Q: What does r2SCAN molecular dynamics give for the recoil ejection of SiCl from the surface of (2×1)-reconstructed Si(100) surface with each dimer bearing one H and one OH, the latter always on the same side of the row, and then 3.4 × 10¹⁴ cm⁻² of Cl put in place of OH (recoil: 10.19 eV to whole SiCl, direction: outward normal, Si-Si bonds to surface: 3, depth of group's Si below highest atom: 1.95 Å, cell: 1.18 nm², temperature: 0 K, one trajectory)?
A: The magnetisation integrated within the SiCl group's atomic spheres at t = 109.17 fs is 0.17 Bohr magnetons and the magnetisation integrated within the SiCl group's atomic spheres at t = 139.97 fs is 0.28 Bohr magnetons.